DFT results

* VTiSe<sub>2</sub>Te<sub>2</sub>, two-dimensional (2D) nanosheet: hybrid DFT (HSE06) largest local magnetic moment (spin contribution) 1.735 μ_B
* ScFeLa<sub>2</sub>O<sub>6</sub> in P4/mmm, no. 123: DFT (r2SCAN) (remark: doubtful) largest local magnetic moment (spin contribution) 3.282 μ_B
* Fe<sub>4</sub>Ti<sub>6</sub>Hf<sub>3</sub>As in P6<sub>3</sub>/mmc, no. 194: DFT-PBE largest local magnetic moment (spin contribution) 1.120 μ_B
* Ni<sub>2</sub>CuAgO<sub>4</sub> in P6<sub>3</sub>/mmc, no. 194: PBE+U largest local magnetic moment (spin contribution) 1.550 μ_B
* MnSi<sub>12</sub>C<sub>2</sub> in Imma, no. 74: DFT-PBE largest local magnetic moment (spin contribution) 0.000 μ_B
* CrCsP<sub>2</sub>Se<sub>7</sub> in C2, no. 5, +1% [100] uniaxial strain: HSEsol largest local magnetic moment (spin contribution) 3.164 μ_B
* cubic LaCoO3 in Pm-3m: DFT-PBEsol (remark: doubtful) largest local magnetic moment (spin contribution) 1.331 μ_B
* Co<sub>3</sub>Rb<sub>2</sub>S<sub>4</sub> in Fmmm, no. 69: hybrid DFT (HSE06) largest local magnetic moment (spin contribution) 1.031 μ_B